Calculations on a Zn atom (bonded to 5 O; to 4 O without the defect; 3.53 Å from the defect) at an O vacancy holding one H (charge +1; as H on metal; the missing O was bonded to 2 Ga and 1 Zn; nearest metals Zn at 2.0 Å, Ga at 2.5 Å, Ga at 3.3 Å, In at 3.6 Å and In at 3.7 Å) in InGaZnO4 in a low-density amorphous state at 4.75 g/cm³ with LAK on r2SCAN geometries (remark: such values missed their lab check; a learned potential made the glass; includes a lasting rearrangement of the glass) yield a ⁶⁷Zn quadrupolar coupling constant C_Q of 18.7 MHz.

With LAK on r2SCAN geometries, we obtain for a Zn atom (bonded to 4 O; 3.98 Å from the defect) at an O vacancy holding one H (charge +1; as H on metal; the missing O was bonded to 2 In and 1 Zn; nearest metals In at 2.0 Å, Zn at 2.1 Å, In at 2.2 Å, In at 3.1 Å and Zn at 3.7 Å) in a-InZnO (In:Zn = 1:1) (remark: such values missed their lab check; a learned potential made the glass) a ⁶⁷Zn quadrupolar coupling constant C_Q of 10.9 MHz.